triclinic MoCo3Si2Ge2 (space group P1) / WC (remark: doubtful: it includes the strain energy of another functional's geometry) / ΔH_mix relative to MoCo3Si4 (R3) and MoCo3Ge4 (R3) 11.14 meV per atom